DFT results

Rb4NaH5 (R-3m) by optB88-vdW → formation energy -0.12 eV/atom
Nb2Ru (I4/mmm) by DFT-r2SCAN → formation energy -0.23 eV/atom
LaZrCo2Si2 (P-3m1) by MACE-MPA-0 (machine-learned potential) → formation energy -0.69 eV/atom
HfTaWMo (Pm) by PET-OMat-S (machine-learned potential) → formation energy 0.03 eV/atom